First-principles data

aqueous reaction HF + H4O6Si2 (SMILES O[Si]1(O)O[Si](O)(O)O1) → Si(OH)3(OSiF(OH)2), in pure water, 1 M undissociated molecules, continuum solvation only by ωB97M-V/C-PCM//B3LYP-D4 (remark: checked against only a few measurements) -> reaction free energy at 25 °C -112.1 kJ mol⁻¹
process H2O + SiH(OH)(SiH3)2 → SiH(OH)2(SiH3) + SiH4 in the aqueous phase, in pure water, 1 M undissociated molecules, continuum solvation only by ωB97M-V/SMD//B3LYP-D4 (remark: checked against only a few measurements) -> reaction free energy at 25 °C -110.0 kJ mol⁻¹, reaction electronic energy -95.2 kJ mol⁻¹